Simulation summary

crystal	symmetry	system	functional	result
Sc2AlGaO6	R3	+3.6% biaxial strain in the (0001) plane, other dimensions held	PBE	directionally averaged hole effective mass (harmonic mean) 0.943 m0; strain energy 36.86 meV atom⁻¹; average in-plane stress (tensile positive) 14.88 GPa
Fe7Co	Im-3m	-	PBE	density of states within about 0.2 eV of the Fermi energy 0.825 states/eV per atom; DOS spin polarization near EF 29.70 %; max. atomic spin moment ms 2.361 μB